Computed values

| compound | space group | functional | result |
|---|---|---|---|
| KZn₄(BO₃)₃ | P2/c, No. 13 | r2SCAN | r2SCAN E_g w/o SOC 3.43 eV |
| Y₄PdSe₂S | P2/m, No. 10 | r2SCAN | mean Bader charge on yttrium atoms 1.74 e; mean Bader charge on palladium atoms -2.16 e; mean Bader charge on selenium atoms -1.56 e; mean Bader charge on sulfur atoms -1.68 e |